[r²SCAN] Ti4AlC2P [P-6m2]: volume per atom = 13.3 A^3/atom
[r²SCAN] monoclinic Ca₄RhAg [C2/c]: volume per atom = 29.2 A^3/atom
[r2SCAN+rVV10] C17H18N2O2 [P-1]: volume per atom = 8.8 A^3/atom
[r²SCAN] cubic SrHg₄F₁₂ [Im3̄]: volume per atom = 18.7 A^3/atom